First-principles data

the transition state of the gas-phase protolysis W((CH3)3CN)2(N(CH3)2)2 + CH3OH → W((CH3)3CN)2(N(CH3)2)(CH3O) + HN(CH3)2, singlet path | ωB97X-D3(BJ) | length of the developing hydrogen–nitrogen bond 1.40 Å | MBO(H···N) for the bond being formed 0.33